Task: estimate the revTPSS result for C14 NbFe2.
Answer: spin moment per Nb atom 0.13 μB and spin moment per Fe atom 1.68 μB

Q: What does revTPSS give for C15 NbCr2 in Fd-3m, #227?
A: The spin moment per Nb atom is 0.00 μB and the spin moment per Cr atom is 0.00 μB.

Task: estimate the optB86b-vdW result for NbFeSb in F-43m.
Answer: spin moment per Nb atom 0.00 μB and spin moment per Fe atom 0.00 μB

Task: estimate the r2SCAN0 result for Nb3Au in Pm-3n.
Answer: spin moment per Nb atom 0.30 μB